Computed values

PBEsol predicts that rutile-type silica (uniaxially strained by +1.5% along [110]) has a strain energy of 2.751 meV atom⁻¹ and a uniaxial stress (+ tensile, − compressive) of 7.920 GPa.